With GGA-PBE, we obtain for WCo (R-3m) a D(E) averaged from about 0.2 eV below to about 0.2 eV above EF of 1.089 states/eV per atom, a mean magnitude of the group velocity on the Fermi surface of 4.271 10⁵ m/s, a spin polarization near the Fermi level of -12.40 % and a maximum atom-resolved spin moment of 0.532 μ_B.
With GGA-PBEsol, we obtain for WMo (No. 65) ((100) plane strained biaxially by +2.4%, remaining dimensions unchanged) a D(E) averaged from about 0.2 eV below to about 0.2 eV above EF of 0.563 states/eV per atom, a mean magnitude of the group velocity on the Fermi surface of 7.377 10⁵ m/s, an energy difference ΔE with respect to the unstrained lattice of 36.61 meV/atom and a mean in-plane stress σ∥ (positive = tensile) of 15.12 GPa.
Calculations on Ti3V2C2N3 (No. 160) with LDA yield a D(E) averaged from about 0.2 eV below to about 0.2 eV above EF of 0.444 states/eV per atom.
With GGA-PBE, we obtain for AuGaTe2 (No. 129) (+3% biaxial strain parallel to (001)) a D(E) averaged from about 0.2 eV below to about 0.2 eV above EF of 0.464 states/eV per atom and a mean in-plane stress σ∥ (positive = tensile) of 3.375 GPa.
Calculations on Y4PTe3 (No. 221) with GGA-PBEsol (remark: doubtful) yield a D(E) averaged from about 0.2 eV below to about 0.2 eV above EF of 0.428 states/eV per atom.
With optB88-vdW, we obtain for MnFeNi (No. 156) (-2.25% strain along [0001], no Poisson relaxation) a D(E) averaged from about 0.2 eV below to about 0.2 eV above EF of 1.328 states/eV per atom, a mean magnitude of the group velocity on the Fermi surface of 2.734 10⁵ m/s, an energy difference ΔE with respect to the unstrained lattice of 8.482 meV/atom and a σ (uniaxial, tension positive) of -11.76 GPa.
With r²SCAN, we obtain for WAs2 (No. 139) a D(E) averaged from about 0.2 eV below to about 0.2 eV above EF of 0.607 states/eV per atom and a mean magnitude of the group velocity on the Fermi surface of 6.004 10⁵ m/s.
Calculations on W3Ge2Si4 (No. 42) (uniaxial strain ε = +2.4% along [010]) with LDA (remark: doubtful) yield a D(E) averaged from about 0.2 eV below to about 0.2 eV above EF of 0.127 states/eV per atom.
Calculations on NbWS3Te (No. 156) (-3% biaxial strain parallel to (0001)) with TPSS yield a D(E) averaged from about 0.2 eV below to about 0.2 eV above EF of 0.314 states/eV per atom.
With GGA-PBEsol, we obtain for Cs-I (uniaxial strain ε = -0.8% along [001]) a D(E) averaged from about 0.2 eV below to about 0.2 eV above EF of 1.281 states/eV per atom and a mean magnitude of the group velocity on the Fermi surface of 5.321 10⁵ m/s.
With LDA, we obtain for CuIn2 (Immm) (remark: doubtful: it relaxed to a cell whose proportions differ from the given one's by over 8%) a D(E) averaged from about 0.2 eV below to about 0.2 eV above EF of 0.316 states/eV per atom and a mean magnitude of the group velocity on the Fermi surface of 12.12 10⁵ m/s.
With PW91, we obtain for Ru2FeNi (C2/m) (-1.2% biaxial strain in the (001) plane) a D(E) averaged from about 0.2 eV below to about 0.2 eV above EF of 1.090 states/eV per atom, a mean magnitude of the group velocity on the Fermi surface of 3.678 10⁵ m/s, a spin polarization near the Fermi level of -0.67 % and a maximum atom-resolved spin moment of 2.265 μ_B.